Calculated properties

HSE06 on r²SCAN geometries gives a Ga atom (bonded to 5 O at 1.88 to 2.17 Å) in Ga-Zn-O in the amorphous phase (Ga:Zn at. ratio 2:1) (pristine structure from quench run 1) (remark: such values missed their lab check; a learned potential made the glass) a quadrupole coupling C_Q of ⁷¹Ga of -12.0 MHz. DFT-r2SCAN gives a Ga atom (bonded to 4 O at 1.82 to 1.89 Å) in amorphous indium gallium zinc oxide with an atomic ratio of In:Ga:Zn = 2:1:1 (pristine structure from quench run 4) (remark: such values missed their lab check; a learned potential made the glass) a quadrupole coupling C_Q of ⁷¹Ga of 8.5 MHz and a field-gradient asymmetry η of 0.37. LAK on r²SCAN geometries predicts that a Ga atom (bonded to 4 O at 1.82 to 1.87 Å) in low-density amorphous InGaZnO4 (4.75 g/cm³) (pristine structure from quench run 4) (remark: such values missed their lab check; a learned potential made the glass) has a quadrupole coupling C_Q of ⁷¹Ga of 10.3 MHz. DFT-r2SCAN predicts that a Ga atom (bonded to 4 O at 1.78 to 1.92 Å) in amorphous In-Ga-Zn oxide (In:Ga:Zn = 1:1:4) (defect-free, quenched sample 3) (remark: such values missed their lab check; a learned potential made the glass) has a quadrupole coupling C_Q of ⁷¹Ga of -23.1 MHz and a field-gradient asymmetry η of 0.85. LAK on r²SCAN geometries gives a Ga atom (bonded to 4 O; 2.39 Å from the defect) at interstitial H (charge +1; as a hydroxyl; nearest metals Ga at 2.4 Å, Ga at 2.5 Å, Ga at 2.7 Å, Ga at 3.1 Å and Ga at 3.3 Å) in Ga2O3 (amorphous) (remark: such values missed their lab check; a learned potential made the glass; includes a lasting rearrangement of the glass) a quadrupole coupling C_Q of ⁷¹Ga of 31.7 MHz. DFT-r2SCAN predicts that a Ga atom (bonded to 5 O at 1.87 to 2.04 Å) in amorphous indium gallium zinc oxide with an atomic ratio of In:Ga:Zn = 2:1:2 (pristine structure from quench run 2) (remark: such values missed their lab check; a learned potential made the glass) has a quadrupole coupling C_Q of ⁷¹Ga of 13.1 MHz and a field-gradient asymmetry η of 0.86. HSE06 on r²SCAN geometries predicts that a Ga atom (bonded to 5 O; 2.90 Å from the defect) at interstitial H (charge +1; as a hydroxyl; nearest metals Zn at 2.3 Å, Zn at 2.4 Å, In at 2.7 Å, In at 2.8 Å and Ga at 2.9 Å) in amorphous In-Ga-Zn oxide (In:Ga:Zn = 4:2:3) (remark: such values missed their lab check; a learned potential made the glass; the structure isn't a minimum in HSE06; includes a lasting rearrangement of the glass) has a quadrupole coupling C_Q of ⁷¹Ga of 9.0 MHz. DFT-r2SCAN predicts that a Ga atom (with a share of the trapped electrons; neighbours O at 1.85 and 1.92 Å; H at 1.63 Å; nearest metal Ga at 2.48 Å; 1.35 Å from the defect) at an O vacancy holding one H (charge -1; as H on metal; the missing O was bonded to 3 Ga; nearest metals Ga at 1.3 Å, Ga at 2.0 Å, Ga at 2.4 Å, Ga at 3.0 Å and Ga at 3.5 Å) in Ga-Zn-O in the amorphous phase (Ga:Zn at. ratio 5:1) (remark: such values missed their lab check; a learned potential made the glass; metals trap two of the electrons, and in HSE06 such forms are almost never as stable as charge +1; the sign means little, as η is near 1) has a quadrupole coupling C_Q of ⁷¹Ga of 16.8 MHz and a field-gradient asymmetry η of 0.84.